DFT results

r2SCAN+rVV10 gives the (10-17) surface of CuRa2O2I (R-3m) a surface energy per unit area of 0.5 J m-2.

DFT-r2SCAN predicts that the (001) surface of Ba2PdH (I41/amd) has an E_vac − EF of 2.1 eV.

VASP (PBE, rigid bands) predicts that H/Ge1Si1/CH3 (strain +1%, 1.9E13 electrons/cm²) has a Stark shift of the band gap of 35 meV, a gate bias of 2.52 V and a gate-stack CET of 1.68 nm.

DFT-PBE gives the (011) surface of Ni3RbS3 (Fmmm) a surface energy per unit area of 0.3 J m-2.

DFT-r2SCAN gives Os2YB2 (Fddd) an average volume per atom of 15 A^3/atom.

PET-MAD, on structures that it relaxed and DFT didn't gives the (10-10) surface of InIrLa (P-62m) (remark: on (10−10), nearest to In and Ir) a MLIP activation barrier Ea for N2 dissociation from the gas phase at MLIP-optimized geometries of 0.73 eV, a MLIP activation barrier Ea for dissociation of adsorbed N2 at MLIP-optimized geometries of 1.11 eV, a transition-state energy ETS for dissociative adsorption of N2 (ML force field for both relaxation and energies) of 0.73 eV and a co-adsorption energy of neighbouring N2 fragments from a machine-learning interatomic potential at its own optimised geometries of -0.25 eV.

VASP (PBEsol) gives GeSi alloy (Si fraction: 50%, dopant: Ga, doping level: 10^19.5/cm³, growth temperature: 475 °C) a log10 of the p-type carrier density in 1/cm³ of 19.50 and a μ − μ_sat of -0.148 eV.

VASP (PBEsol) gives GaN–AlN alloy (26% AlN) doped with Mg to 10^15 cm⁻³, grown at 800 °C, anion share 1 and a hydrogen partial pressure of 10^0 bar, with a post-growth anneal at 800 °C (remark: hydrogen from H2 or its compound with the anion, whichever gives it the lower chemical potential) an acceptor energy level of 0.227 eV.

DFT-r2SCAN gives Si: silicon with 1 C, 1 O, 1 Si and 1 H added, structure 3da2f3 an energy relative to the starting structure of -0.52 eV.

r2SCAN+rVV10 predicts that ThHfSb (I4/mmm) has a crystal density of 11.15 g/cm³, an E_compound − E_competing phases of 35 meV atom⁻¹, a cohesive energy of 5.97 eV per atom and an electronic density of states at the Fermi level N(EF) of 0.67 per eV per atom.

DFT-r2SCAN gives the (110) surface of MgNi2Ga (Fm-3m) (no spin) an E_vac − EF of 4.3 eV.

DFT-r2SCAN gives Pa4Th (P4/nmm) an E_f of 0.1 eV per atom.

VASP (PBEsol with hybrid band edges) gives 4H-SiC grown at T = 2200 °C with anion share 0.7 and doped with Al to 10^20.25 cm^-3 a log10 of the p-type carrier density in 1/cm³ of 17.74, an acceptor energy level of 0.354 eV, a log₁₀(compensating charge density/cm⁻³) of 18.29 and a μ − μ_sat of -0.0494 eV.

r2SCAN+rVV10 gives the (001) surface of USb2O6 (C2/m) an ionisation energy of 6.0 eV.

VASP (PBEsol) predicts that phosphorus-doped ZnTe with a dopant concentration of 10^18 cm⁻³, annealed at 450 °C after growth at 500 °C, an anion share of 0 and a hydrogen partial pressure of 10^−1 bar has a log10 of the p-type carrier density in 1/cm³ of 17.87 and a μ − μ_sat of -0.538 eV.

DFT-r2SCAN predicts that Al4PdNiLu2 (Amm2) (no spin) has a calculated energy gap of 0.0 eV.

DFT-r2SCAN predicts that Li2CaSiO4 (I-42m) has a crystal density of 2.97 g/cm³, an E_compound − E_competing phases of -19 meV atom⁻¹ and a cohesive energy of 5.57 eV per atom.

HSE (25% exact exchange, 33% in cubic BN) defect energies in mass action predicts that diamond (C), doped with 10^19.7 cm⁻³ B, grown at 1700 °C (remark: an upper limit) has a log₁₀(compensating charge density/cm⁻³) of 12.

DFT-r2SCAN gives SnAl5Mn4 (P4/nmm) a total magnetic moment per atom of 0.0 μB per atom.

DFT-r2SCAN gives NiSrSi (Pnma) a crystal density of 4.39 g/cm³, an E_compound − E_competing phases of 13 meV atom⁻¹, a cohesive energy of 4.24 eV per atom and an electronic density of states at the Fermi level N(EF) of 0.52 per eV per atom.

DFT-r2SCAN gives ZnIr2Zr (Fm-3m) an average volume per atom of 16 A^3/atom.

DFT-PBE gives the (101) surface of La3Si (I4/mmm) a surface energy per unit area of 0.5 J m-2.

DFT-r2SCAN predicts that CaLi2O2 (P-3m1) has a STH level depth of 1.43 eV and a stabilisation energy of the self-trapped hole relative to the delocalised hole of 0.44 eV.

DFT-r2SCAN predicts that CoMnCa2Si2 (P-4m2) (no spin) has an E_f of -0.3 eV per atom.

VASP (PBEsol), unrelaxed gives a barrier layer of 2 nm TiN whose Σ5(210) grain boundaries are stuffed with yttrium a common logarithm of the failure time tf in hours of 1.21, an E_sol(Cu) of 0.184 eV, a copper migration energy of 1.41 eV and a grain boundary energy per unit area of 2.21 J m-2.

DFT-r2SCAN predicts that barium tetrahydroaluminate (R-3m) has an E_f of -0.3 eV per atom.

DFT-r2SCAN predicts that AlBeZnF7 (P2_1/m) has a crystal density of 3.21 g/cm³ and a cohesive energy of 4.82 eV per atom.

DFT-r2SCAN gives RuYSi (P4/nmm) a crystal density of 6.30 g/cm³, an E_compound − E_competing phases of -28 meV atom⁻¹, a cohesive energy of 5.91 eV per atom and an electronic density of states at the Fermi level N(EF) of 0.60 per eV per atom.

DFT-PBEsol gives the −1%-strained Ir/Ni1/Co2/Pd1/Au1 heterostructure an elastic energy of the magnetic layer and cap of 2.00 J m-2.

DFT-HSE06 gives Y2CI2 (R-3m) a calculated energy gap of 1.2 eV.

r2SCAN+rVV10 gives Sc2Cs3I2Cl7 (C2/c) a calculated energy gap of 3.6 eV.

DFT-PBE gives the H3CO–Si(CH2)(O)–O–Si–CCH dimer on a surface strained by +2% a ΔE(strain + steric) of 1.35 eV per dimer.